DFT results

[r2SCAN+SOC] Cu2RhSe4 [P2/m, #10], Br at the Se position (next to 2 Cu and 2 Rh), on 1 of 16 sublattice sites: DOS near EF (about ±0.4 eV) = 0.453 states/eV per atom
[r2SCAN] Ca3Cu2Mn2Sb4 [P-3m1, #164]: DOS near EF (about ±0.4 eV) = 0.201 states/eV per atom, max. atomic spin moment ms = 4.081 μB
[MS-B86bl] RuCuAl3 [I4mm]: DOS near EF (about ±0.4 eV) = 0.281 states/eV per atom
[r2SCAN+D3(BJ)] 6R-tantalum diselenide [R3m, #160], P at the Se position (site 1 of 4), on 1 of 16 sublattice sites (remark: doubtful: the cells may differ in a second way, such as a distortion that only some of them made, so their differences needn't come from the stated change): DOS near EF (about ±0.4 eV) = 0.488 states/eV per atom